Within r2SCAN+rVV10, the 180° domain wall on (10-10) in wurtzite Ga0.583Y0.417N (the zigzag inversion boundary IDB*, one random arrangement of 216 sites) (remark: not checked against measurements; the walls aren't all flat) is found to have a σDW of 156 mJ/m² and an average domain wall migration barrier per unit area for a one-step advance of a flat wall of 214 mJ/m².